Simulation summary

## EuBi2O4Cl in No. 123, at 300 K
r2SCAN meta-GGA results
median phonon group velocity (heat-carrying modes, κ_max direction): 1.9 km s⁻¹
median τ of heat-carrying phonons along the κ_max direction: 13 ps

## CuSbO3F in No. 2, at 300 K
r2SCAN meta-GGA results
median speed of heat-carrying phonons along the lowest-κ direction: 1.6 km s⁻¹
median relaxation time τ of the heat carriers in the most thermally resistive direction: 12 ps